Computed values

Compound & System & Theory & min. d(H···H) between adsorbate and inhibitor [Å] & Height of the precursor Mo atom above the topmost heavy atom of the undisturbed layer [Å] & net Bader charge of the adsorbed molecule [e] \\
\hline
pristine W(110) & tetrakis(dimethylamido)molybdenum adsorbed on a full inhibitor layer of butanethiol (bound by BuSH → C4H9S* + ½ H2; 6.1 per nm²), 1.48 nm² cell & r²SCAN+rVV10 & 2.27 & 4.4 & 0.03 \\